DFT results

[DFT-r2SCAN] tetragonal Au1 Ba2 O3 Sc1 Zn1 in P4/nmm: G = 33 GPa, Young's modulus = 87 GPa
[DFT-r2SCAN] tetragonal Na4 O5 Pt1 in I4/m: G = 41 GPa, Young's modulus = 98 GPa
[DFT-r2SCAN] tetragonal Ba2 Cu1 Nb2 O10 Ta1 in P4/mmm: G = 27 GPa, Young's modulus = 76 GPa
[DFT-r2SCAN] monoclinic O12 Os2 Sc5 in C2/m: G = 52 GPa, Young's modulus = 143 GPa
[r2SCAN+rVV10] Pb7SnTe8 in P-1: G = 28 GPa, Young's modulus = 69 GPa
[DFT-r2SCAN] Ti3TaC4 in I4/mmm: G = 216 GPa, Young's modulus = 518 GPa
[DFT-r2SCAN] rhombohedral Mo1 N8 Ti7 in R-3m: G = 188 GPa, Young's modulus = 468 GPa
[DFT-r2SCAN] tetragonal B2 C1 Mn2 Th1 in I4/mmm: G = 89 GPa, Young's modulus = 220 GPa
[DFT-r2SCAN] hexagonal Sb2 Tm6 Zn1 in P-62m: G = 39 GPa, Young's modulus = 97 GPa
[DFT-r2SCAN] hexagonal C2 Ga2 Ta3 in P63/mmc: G = 116 GPa, Young's modulus = 292 GPa
[DFT-r2SCAN] triclinic O10 Sn1 Ti4 in P-1: G = 103 GPa, Young's modulus = 264 GPa
[DFT-r2SCAN] orthorhombic Al1 Ga1 O3 in Pna21: G = 91 GPa, Young's modulus = 240 GPa